r²SCANh predicts that monoclinic TiTaO3N [P2_1/c] has an atomic volume of 10.1 A^3/atom.
HSEsol predicts that monoclinic MgCdSi2P4 [Pc] has a net magnetization of 0.00 μB/atom.
harmonic phonons (r²SCAN+U, with PBEsol+U's Born charges) gives MnTe2O5 [P42/nbc] a single-axis r.m.s. atomic displacement √⟨u²⟩ of O at T = 298 K (r2SCAN with Hubbard U) of 0.112 angstrom and an average phonon frequency of O (r2SCAN+U) of 416 1/cm.
r2SCAN meta-GGA predicts that orthorhombic Li2Ba3Fe4As6 [Fmmm] has a largest local moment of 3.04 μ_B, a saturation magnetisation μ_0M_s of 0.00 T, a magnitude of the spin polarization at the Fermi level of 0.00 % and an E(lowest non-FM order) − E(FM) of -342.3 meV per magnetic atom.
DFT (PBEsol) predicts that cubic MgPdAs [F-43m] has a shear elastic modulus of 22 GPa and a modulus of elasticity in tension of 62 GPa.
r²SCAN+U with independent particles and r²SCAN+U's gap gives FeCrO3 [R3c] a variation of the optical absorption onset with polarisation of 0.08 eV, an independent-particle electronic dielectric constant of 6.13, an α(589 nm) of 0.00 per μm and a theoretical maximum solar cell efficiency for a film 30 nm thick of 7.3 %.
r2SCAN meta-GGA gives Cu6Cr3RhMo4O24 [R-3] a net magnetization of 0.08 μB/atom.
DFT (PBEsol) predicts that tetragonal Li2Au2SnSb [P-4m2] has a net magnetization of 0.00 μB/atom.
r2SCAN meta-GGA gives rhombohedral Zr8Re [R-3] a ρ_calc of 7.62 g cm⁻³, a formation energy ΔE_cp relative to the most competing phases of 16 meV/atom, a cohesive energy of 5.93 eV/atom and a N(E_F) of 1.20 per eV per atom.
MPB, on r²SCAN with the gap of HSE06 predicts that tetragonal Hf2TiO6 [I4_1/a] has a lower wavelength bound of a waveguide's anomalous-dispersion regime of 536 nm.
r2SCAN meta-GGA gives trigonal Cu2GeSiHI3 [P3m1] a calculated Kane energy E_P of the lowest direct interband transition of 1.19 eV.
Boltzmann equation in the hybrid HSE06 gives tetragonal Li2BeSiO4 (lithium beryllium silicate) [I-4] (temperature: 300) a direction-averaged lattice thermal conductivity κ_lat at 300 K from the HSE06 phonon BTE of 27.38 W/(m K), a lattice thermal conductivity along the least conductive direction at 300 K (BTE, HSE06) of 25.80 W/(m K), an anisotropy factor κ_lat(max)/κ_lat(min) at T = 300 K from the BTE with the HSE06 hybrid functional of 1.18, a HSE06 mean relative line width of the phonon modes at 300 K from the Peierls-Boltzmann equation of 0.71 % and an off-diagonal share of the lattice thermal conductivity at 300 K in an HSE06 BTE calculation of 1.12 %.
DFT (PBEsol) predicts that orthorhombic CsTl2CuTiTe4 [P2_12_12_1] has an atomic volume of 33.9 A^3/atom.
r²SCAN with independent particles and HSE06's gap, at 589 nm gives monoclinic Si3F10 [C2] a birefringence at 589 nm (if below the direct band gap) of 0.193 and a refractive index at 589 nm (for photon energies below the direct gap) of 1.36.
r2SCAN meta-GGA gives rhombohedral LiBe6 [R-3] a shear elastic modulus of 55 GPa and a modulus of elasticity in tension of 139 GPa.
r2SCAN meta-GGA gives trigonal Co2GaGe2 [P-3m1] a net magnetization of 0.00 μB/atom.